Calculations on ordered Sn0.125Ge0.875Se (Cm, no. 8) with GLLB-SC yield an effective mass of electrons of 0.26 m_0. With AM05, we obtain for a sheet of PtPdSe2S2 (+1.6% biaxial strain in its plane) an E_vac − E_CBM of 4.5 eV. Calculations on In2B4N3P3 (Amm2) with PBE+D3(BJ) yield a theoretical band gap Eg of 0.5 eV. Calculations on O10Sn3Ti2 (Cmm2, no. 35) with r2SCAN meta-GGA yield a cell volume per atom of 11 Å³/atom.